MoO2(CH3C(O)CHC(CH2)O)(acac) adsorbed on Mo(321), acac: acetylacetonate | optB88-vdW//rev-vdW-DF2 (remark: the same calculation in rev-vdW-DF2 missed its lab check) | formation energy relative to Mo(s), CH4(g), H2O(g) and H2(g): 2.13 eV
the Ru vacancy on hcp Ru(10-12), ideal cut, lowest-energy termination | r²SCAN (remark: not checked against measurements; uses lower magnetic states in which it wasn't relaxed) | E_f (relative to bulk): 0.84 eV